Simulation summary

compound  space group  case  theory  result
Ti4Cd3B6  No. 187  (0001) surface  r2SCAN meta-GGA  γ_surf 0.82 J/m2
ZnAl2Se4  No. 112  -  r2SCAN meta-GGA  enthalpy of formation -0.90 eV per atom
BiMn3O6  No. 2  -  HSE06 hybrid DFT  calculated direct gap Eg^dir 1.06 eV
SiB20P20  No. 1  -  r2SCAN meta-GGA  mean atomic volume 11.8 Å³ per atom
SnO2(N2O4)  No. 4  -  r2SCAN+rVV10  mean atomic volume 12.7 Å³ per atom
rhombohedral FeF3  No. 167  -  r2SCAN+U  elastic shear modulus 37 GPa; elastic modulus 73 GPa
Sr2IrO5  No. 14  -  HSE06 hybrid DFT  calculated energy band gap 2.09 eV
ZnInGaS4  No. 11  gap: G0W0, wavelength: 589, thickness: 500  r2SCAN+rVV10  calculated Kane energy EP of the lowest direct interband transition 2.92 eV